According to DFT (PBE), CuFeS2O8 (space group C2/m) has a magnetic moment per atom of 0.38 Bohr magnetons per atom.